Computed values

* TiN in contact with BAs (001): r2SCAN with HSE06 band edges (remark: this method failed a lab check: a barrier's change between two contacts on one III–V crystal; this method failed a lab check: a barrier's change between two nitrides or other such compounds on Si or Ge) n-type Schottky barrier height 1.69 eV, p-type Schottky barrier height 0.07 eV
* P4/mmm BaNb4O6(001) on Pnnm RuAs2(101): r2SCAN+rVV10 with HSE06 band edges (remark: this method failed a lab check: a barrier's change between two metals on one substrate) n-type Schottky barrier height 0.27 eV, p-type Schottky barrier height 0.73 eV